Simulation summary

r2SCAN run on Pd2CuZn3 in P4/mmm finished: ε2^inter(3 eV) = 7.0, ε2^inter(5 eV) = 7.8
r2SCAN run on BaZn2AlSi in Imm2, orthorhombic finished: ε2^inter(0.5 eV) = 43, ε2^inter(0.75 eV) = 30, ε2^inter(1 eV) = 15, ε2^inter(1.25 eV) = 16, ε2^inter(1.5 eV) = 16, ε2^inter(2 eV) = 21
r2SCAN run on Pd2Zn2In in P4/mbm finished: ε2^inter(0.5 eV) = 62, ε2^inter(0.75 eV) = 19, ε2^inter(1 eV) = 9.1, ε2^inter(1.25 eV) = 7.0, ε2^inter(1.5 eV) = 11, ε2^inter(2 eV) = 17
r2SCAN run on TiCo2Cu in Fm-3m, cubic finished: ε2^inter(0.5 eV) = 85, ε2^inter(0.75 eV) = 56, ε2^inter(1 eV) = 39, ε2^inter(1.25 eV) = 28, ε2^inter(1.5 eV) = 22, ε2^inter(2 eV) = 22